Computed values

Task: estimate the r2SCAN result for InBiO2 (P6_3/mmc) ((11-20) biaxial strain, ε = -3.6%) (remark: without LO-TO splitting).
Answer: maximum zone-center phonon frequency (no LO-TO splitting) 578 cm^-1

Q: What does rMS-RPBEl give for RuRh3Al4 (P4/mmm)?
A: The density of electronic states g(E) within roughly 0.2 eV on either side of the Fermi level is 0.215 states/eV per atom.

Q: What does HSE06 give for CoPb2 (I4/mcm)?
A: The atomic volume is 20.3 Å3/atom.

Task: estimate the OFR2 result for K2PdF3Br (Amm2).
Answer: electron effective mass 1.17 m0

Q: What does PET-MAD-S 1.6 (machine-learned potential) give for NbWC (P4/nmm)?
A: The incompressibility is 276 GPa.

Task: estimate the PBEsol result for Ca2GaIO6 (R3).
Answer: incompressibility 58 GPa

Task: estimate the PBEsol result for Cd2Au3Si (R-3m).
Answer: lowest zone-centre optic mode frequency (negative when imaginary) -55.31 cm^-1

Q: What does HSE06 give for LaHf3 (Cmmm)?
A: The atomic volume is 25.3 Å3/atom.

Q: What does MGGAC give for Be3PbS3Se (P3m1)?
A: The mh* (harmonic average over directions) is 0.627 m0.

Task: estimate the r²SCAN+D3(BJ) result for Pd3In2S2 (R-3m).
Answer: formation energy -0.58 eV atom⁻¹

Q: What does r2SCAN give for Co4Rh (I4/m)?
A: The atomic volume is 11.7 Å3/atom.

Q: What does HSE06 give for ordered Mg0.5Zn0.5S (P3m1) (+2.4% biaxial strain parallel to (0001), zero out-of-plane strain)?
A: The calculated smallest direct gap is 3.439 eV.